Simulation summary

1. adsorbate-free α-quartz SiO2(0001) closed by ≡Si-O-Si≡ bridges, band of the C-H stretch of CH3 bonded to N (one mode per cell) at the reacting site after the step SiMe3(NMe2) → SiMe3* + NMe2*, computational cell 1.4 nm² in area: rev-vdW-DF2 (remark: not checked against measurements; the product may have lower forms) infrared intensity (per cell, field normal to the surface) 0.1 km/mol